Q: What does r2SCAN+U give for orthorhombic RaMnO2Br (Cmcm)?
A: The calculated band gap is 3.36 eV.

Task: estimate the r²SCAN result for orthorhombic TiRhIrCu (Pmmm).
Answer: nearest neighbours (Ir–Cu) 2.64 Å and nearest neighbours (Ti–Rh) 2.64 Å

Q: What does r2SCAN+rVV10 shifted to the HSE06 gap give for monoclinic C14H10Cl4Fe2N8 (P2_1/c)?
A: The onset of direct absorption at 1 per μm is 3.00 eV, the calculated onset above band gap is 0.05 eV, the onset of direct absorption at 10 per μm is 3.46 eV, the direct absorption at 589 nm is 0.00 per μm and the efficiency of an ideal solar cell 0.5 μm thick by direct absorption is 4.4 %.

Q: What does r2SCAN+rVV10 give for tetragonal BaCaSb (P4/nmm)?
A: The formation energy is -1.08 eV/atom.

Task: estimate the r2SCAN+rVV10 result for tetragonal Ba3Hf2S7 (I4/mmm).
Answer: hole mass (in the ab plane) 1.6 m_e and hole mass (along c) 0.73 m_e

Q: What does r2SCAN+U give for rhombohedral Tl2Co3AcF12 (R-3)?
A: The field gradient Vzz (Ac) is 22.6 ×10²¹ V/m² and the field gradient's asymmetry (Ac) is 0.00.

Q: What does r2SCAN+rVV10 give for orthorhombic YScSe3 (Imm2)?
A: The mean Bader basin volume (Y) is 14.8 Å³, the mean Bader basin volume (Sc) is 11.0 Å³ and the mean Bader basin volume (Se) is 35.5 Å³.

Task: estimate the r²SCAN result for cubic Ca12MgAg6 (Im-3).
Answer: plasma frequency 2.88 eV, rms Fermi velocity 3.49 ×10⁵ m/s and resistivity times mean free path 22.4 ×10⁻¹⁶ Ω m²

Task: estimate the r2SCAN+rVV10 result for monoclinic HgCdSe2 (Cm).
Answer: energy above hull 19 meV/atom, cohesive energy 2.34 eV/atom, density 6.81 g/cm³ and formation energy with spin-orbit coupling -0.476 eV/atom

Task: estimate the r²SCAN result for orthorhombic EuPdPt (Imma).
Answer: formation energy -0.91 eV/atom

Task: estimate the r²SCAN result for Sr2Pd4InSn3 (P-4m2).
Answer: quadrupole coupling size (In) 48.4 MHz and highest NQR line (In) 8.07 MHz

Q: What does r2SCAN+rVV10 give for orthorhombic In3SbTe2 (indium antimony telluride) (Immm)?
A: The bulk modulus is 54 GPa.

Q: What does r2SCAN+rVV10 give for C6H4MoN6O8Zn2 (I-42m)?
A: The formation energy is -0.53 eV/atom.

Task: estimate the r2SCAN+rVV10 result for C5H6N3NaO7 (P21/m).
Answer: elastic constant (C44) 18.6 GPa, elastic constant (C55) 9.1 GPa, elastic constant (C66) 8.3 GPa, elastic constant (C15) -6.3 GPa, elastic constant (C25) -12.7 GPa and elastic constant (C35) -12.3 GPa

Task: estimate the r²SCAN result for monoclinic Sr3Ca2Rh2 (C2/m).
Answer: interband ε2 (0.5 eV) 42, interband ε2 (0.75 eV) 26, interband ε2 (1 eV) 25, interband ε2 (1.25 eV) 18, interband ε2 (1.5 eV) 18 and interband ε2 (2 eV) 12

Task: estimate the HSE result for hexagonal PuHBr2 (P6_3/mmc).
Answer: calculated least direct gap 3.15 eV

Q: What does r²SCAN give for tetragonal TiFe4Ni15 (P4/mmm)?
A: The mean Bader charge (Ti) is 1.45 e, the mean Bader charge (Fe) is 0.53 e and the mean Bader charge (Ni) is -0.24 e.

Q: What does r²SCAN give for monoclinic LiCaYS3 (C2/m)?
A: The electrons per atom (filled shells, Y 4d) is 1.8, the electrons per atom (filled shells, S 3p) is 5.1 and the band centre from the valence band top (filled shells, S 3p) is -1.81 eV.

Q: What does r2SCAN+rVV10 give for orthorhombic CsMg3ZnAs3 (Pmm2)?
A: The nearest neighbours (Zn–As) is 2.51 Å, the nearest neighbours (Mg–As) is 2.58 Å and the nearest neighbours (Cs–As) is 3.86 Å.

Q: What does r²SCAN give for tetragonal SrAg6Sb2 (P4/mmm)?
A: The field gradient Vzz (Sr) is 1.37 ×10²¹ V/m², the field gradient's asymmetry (Sr) is 0.00, the quadrupole coupling size (Sr) is 10.1 MHz, the highest NQR line (Sr) is 1.69 MHz, the field gradient Vzz (Sb) is 26.8 ×10²¹ V/m² and the field gradient's asymmetry (Sb) is 0.00.

Q: What does r²SCAN give for tetragonal CoRhP (P4/nmm)?
A: The interband ε2 (3 eV) is 16 and the interband ε2 (5 eV) is 9.2.

Task: estimate the r²SCAN result for monoclinic Li2PaTiSe4 (P2/m).
Answer: states at the Fermi level 0.037 per eV per atom

Task: estimate the r²SCAN result for tetragonal Ca2PdPt3Ge4 (P-4m2).
Answer: width of hyperbolic range 0.00 eV and mean interband ε2 from 800 to 2500 nm 42

Task: estimate the r²SCAN result for tetragonal Ag4Au5 (I4/mmm).
Answer: colour CIELAB (L*) 94, colour CIELAB (a*) -7, colour CIELAB (b*) 40 and colour CIELAB (C*) 40

Q: What does r²SCAN give for tetragonal Ni2CoSi (P4/mmm)?
A: The elastic constant (C11) is 338 GPa, the elastic constant (C12) is 195 GPa, the elastic constant (C13) is 155 GPa, the elastic constant (C33) is 398 GPa, the elastic constant (C44) is 151 GPa and the elastic constant (C66) is 180 GPa.

Q: What does r²SCAN give for Ni12ZnGe3 (P4/mmm)?
A: The magnetisation is 0.17 T and the spin polarisation at Fermi level is -67 %.

Task: estimate the r²SCAN result for monoclinic Zr2Fe2Si2C (C2/m).
Answer: elastic constant (C11) 323 GPa, elastic constant (C12) 122 GPa, elastic constant (C13) 67.8 GPa, elastic constant (C22) 270 GPa, elastic constant (C23) 141 GPa and elastic constant (C33) 262 GPa

Task: estimate the r2SCAN+rVV10 result for monoclinic BaTcO4Br (C2/m).
Answer: volume 23.1 Å³/atom

Task: estimate the r2SCAN+rVV10 result for trigonal BaInSb (P3m1).
Answer: formation energy -0.85 eV/atom

Task: estimate the r²SCAN result for trigonal La3Zn2Ge (P-3m1).
Answer: nearest neighbours (La–Zn) 3.12 Å and nearest neighbours (La–Ge) 3.22 Å

Task: estimate the r2SCAN+rVV10 result for cubic Y2SnS4 (Fd-3m).
Answer: bulk over shear modulus 8.82, longitudinal sound speed 4.26 km/s, transverse sound speed 1.34 km/s, mean sound speed 1.52 km/s, Debye temperature 151 K and minimum lattice thermal conductivity 0.43 W/(m K)

Q: What does r²SCAN give for rhombohedral LaAu8Bi3 (R3m)?
A: The mean Bader charge (La) is 1.71 e, the mean Bader charge (Au) is -0.35 e and the mean Bader charge (Bi) is 0.36 e.